First-principles data

V_O with added N near the a-HfO2/a-InGa3Zn2O8 interface, within non-crystalline HfO2, 0.1 Å from interface no. 2 | r²SCAN (remark: one site in one model; a metastable level in HSE06; the glass itself may hold the carrier; the same calculation in HSE06 missed its lab check) | ε(0/-1) − E_VBM, a-InGa3Zn2O8 0.72 eV
interstitial oxygen near the interface between amorphous Al2O3 and the underlying amorphous InGa3Zn2O8, 6.4 Å into the amorphous InGa3Zn2O8 from interface 2, bonded to 1 O at charge +2, bonded to 1 Ga + 2 In + 1 Zn at charge -2 | HSE06 (remark: one site in one model; the defect moves or rebonds away from this site; this method missed its lab check) | ε(+1/0) − E_VBM, a-InGa3Zn2O8 1.14 eV | depth of the (+1/0) defect level below the conduction band edge of amorphous InGa3Zn2O8 1.72 eV | ε(+1/0) − E_VBM, a-Al2O3 0.73 eV | depth of the (+1/0) defect level below the conduction band edge of amorphous Al2O3 4.71 eV | ε(0/-2) − E_VBM, a-InGa3Zn2O8 1.63 eV | depth of the (0/-2) defect level below the conduction band edge of amorphous InGa3Zn2O8 1.23 eV